DFT results

the 180° domain wall on (110) in polar orthorhombic (Pca21) Hf0.75Zr0.25O2, a twin that exchanges a and b, by the operation (b,-a,-c), cations ordered with one Zr in each 12-atom cell by r²SCAN+rVV10 (remark: not checked against measurements) => polarisation jump ΔP across the wall, oxygen not leaving its cation tetrahedron 108.0 μC/cm2, dilatation normal to the domain wall 7 pm
180° (110) wall between ferroelectric domains of Pca21 orthorhombic Zr$_{0.75}$Hf$_{0.25}$O$_{2}$, with the tetragonal pattern kept and the polar layers shifted by half a cell, cations ordered with one Hf in each 12-atom cell by DFT-r2SCAN (remark: not checked against measurements) => polarisation jump ΔP across the wall, oxygen not leaving its cation tetrahedron 103.6 μC/cm2